Within DFT-PBEsol, the Cl-vacancy pair (Cl_i–Va_Si) in rhombohedral calcium disilicide (CaSi2) [R-3m, #166] (Si vacancy (6c, nearest neighbour Si at 2.38 Å)) (remark: not checked against measurements) is found to have a relative formation energy of Cl (most stable site = 0) under extreme Ca-rich conditions, at which a native defect forms at no energy cost of 0.00 eV, a relative formation energy of Cl (most stable site = 0) under extreme Si-rich conditions, at which a native defect forms at no energy cost of 1.52 eV and a formation energy relative to the most stable Cl site, at the midpoint of the chemical potential range of 0.00 eV.